## RbBiH2F8 in P-1
r2SCAN+rVV10 results
energy above hull: 43 meV/atom
cohesive energy: 3.41 eV/atom
density: 4.25 g/cm³
formation energy with spin-orbit coupling: -2.100 eV/atom

## Th2AlSi2 in Immm
r²SCAN results
absorption of a small sphere in water (400 to 700 nm): 11 μm²/μm³
absorption of a small sphere in water (700 to 1350 nm): 4.3 μm²/μm³

## Sr5CaO6 in C2/m
r²SCAN results
bulk over shear modulus: 1.55
longitudinal sound speed: 6.12 km/s
transverse sound speed: 3.60 km/s
mean sound speed: 3.99 km/s
Debye temperature: 466 K
minimum lattice thermal conductivity: 1.1 W/(m K)

## Lu2HfIr3 in P4/mmm
r²SCAN results
absorption of a small sphere in water (400 to 700 nm): 20 μm²/μm³
absorption of a small sphere in water (700 to 1350 nm): 5.0 μm²/μm³

## Li2TaNbRu2Ge2 in P-4m2
HSE06 results
calculated band gap: 1.0 eV

## SrAs2O6 in P63/mcm
r²SCAN results
electron density of states mass: 0.49 m_e
effective density of conduction states at 300 K: 8.7e+18 per cm³
distance to the next conduction band: 0.64 eV
hole mass: 5.1 m_e
hole density of states mass: 14 m_e
effective density of valence states at 300 K: 1.3e+21 per cm³

## BaGeSi in P213
r²SCAN results
shear modulus: 33.2 GPa
Young's modulus: 81.8 GPa
Poisson ratio: 0.23
density: 4.94 g/cm³
hydrostatic bulk modulus: 51.3 GPa
universal anisotropy index: 0.35

## Ga5O7(OH) in P63mc
r²SCAN results
mean Bader charge (Ga): 2.00 e
mean Bader charge (O): -1.33 e
mean Bader charge (H): 0.65 e

## Mn2Pd5Pt2 in P-1
r²SCAN results
mean Bader charge (Mn): 0.97 e
mean Bader charge (Pd): -0.15 e
mean Bader charge (Pt): -0.61 e

## BiGe4Te5 in Immm
r2SCAN+rVV10 results
elastic constant (C11): 89.4 GPa
elastic constant (C12): 3.5 GPa
elastic constant (C13): 53.6 GPa
elastic constant (C22): 143 GPa
elastic constant (C23): 20.6 GPa
elastic constant (C33): 75.8 GPa

## Cs2TlSbO4 in I-4
r2SCAN+rVV10 shifted to the HSE06 gap results
onset of direct absorption at 1 per μm: 3.78 eV
calculated onset above band gap: 0.17 eV
onset of direct absorption at 10 per μm: 3.87 eV
direct absorption at 589 nm: 0.00 per μm
efficiency of an ideal solar cell 0.5 μm thick by direct absorption: 0.3 %

## C10H10Br2O2 in Cc
r2SCAN+rVV10 results
electrons per atom (filled shells, Br 4p): 5.0
band centre from the valence band top (filled shells, Br 4p): -2.04 eV

## Mg2Ru5SiP2 in P4/mbm
r²SCAN results
field gradient Vzz (P): 1.19 ×10²¹ V/m²
field gradient's asymmetry (P): 0.59

## ordered Mg0.5Hg0.5S in P3m1
r²SCAN results
nearest neighbours (Hg–S): 2.41 Å
nearest neighbours (Mg–S): 2.49 Å

## SbSe2 in C2/m
r2SCAN+rVV10 results
bulk over shear modulus: 1.93
longitudinal sound speed: 2.84 km/s
transverse sound speed: 1.57 km/s
mean sound speed: 1.75 km/s
Debye temperature: 171 K
minimum lattice thermal conductivity: 0.36 W/(m K)

## CsAlW2O8 in P-3m1
r²SCAN results
r2SCAN gap without the coupling: 5.21 eV